Simulation summary

| Compound | Symmetry | Theory | Result |
|---|---|---|---|
| ZrRhPt | P63/mmc | r2SCAN | electronic DOS at the Fermi energy 0.56 per eV per atom |
| Na3MgIn3Br8 | R-3m | r²SCAN+rVV10 | hole effective mass in the ab plane 2.5 m_0; mh* along c 0.32 m_0 |